[r²SCAN] CaLaPd6Au4 in Immm, orthorhombic (remark: without LO-TO splitting): top optical phonon = 241 cm-1
[PET-OMAD-S (machine-learned potential)] BaNiS3 in P63/mmc, hexagonal (remark: without LO-TO splitting): top optical phonon = 339 cm-1
[r²SCAN] In2Al2P3As in P-4m2, +3% uniaxial strain along [110], other dimensions held (remark: without LO-TO splitting): top optical phonon = 406 cm-1
[PBEsol] ordered Hg0.5Zn0.5Se in P-4m2, tetragonal, external pressure of 4.5 GPa (remark: without LO-TO splitting): top optical phonon = 236 cm-1
[r²SCAN] AgAlSiO4 in I-4, tetragonal (remark: without LO-TO splitting): top optical phonon = 968 cm-1
[r²SCAN] TaTiNbAu in P4mm, tetragonal (remark: without LO-TO splitting): top optical phonon = 258 cm-1
[r²SCAN] AgMn2GaTe4 in I-42m, tetragonal (remark: not the ground state; without LO-TO splitting): top optical phonon = 197 cm-1
[MACE-MPA-0 (machine-learned potential)] Rh2CuAl in Fm-3m, cubic (remark: without LO-TO splitting): top optical phonon = 268 cm-1
[PET-OMat-S (machine-learned potential)] YCuOS in P4/nmm (remark: without LO-TO splitting): top optical phonon = 531 cm-1
[HSE06] B3Al3P2Sb4 in P3m1, trigonal (remark: without LO-TO splitting): top optical phonon = 833 cm-1
[PBEsol] In2PbBi2 in C2/m, monoclinic (remark: without LO-TO splitting): top optical phonon = 106 cm-1
[PET-OMat-S+D3(BJ) (machine-learned potential)] LaScIn2N4 in C2/m, monoclinic (remark: without LO-TO splitting): top optical phonon = 551 cm-1
[PBEsol] TiCuRhGa in F-43m, cubic (remark: without LO-TO splitting): top optical phonon = 242 cm-1
[SevenNet-l3i5 (machine-learned potential)] In4NAs2Bi in I-4 (remark: without LO-TO splitting): top optical phonon = 338 cm-1
[PBEsol] CuAl2-type Ta2Ni in I4/mcm, tetragonal, (001) in-plane biaxial strain of +1.5% (remark: without LO-TO splitting): top optical phonon = 356 cm-1
[PBEsol] Cs3SeO4H in P-43m, cubic, lattice fixed to that of Cs3SO4H (remark: without LO-TO splitting): top optical phonon = 828 cm-1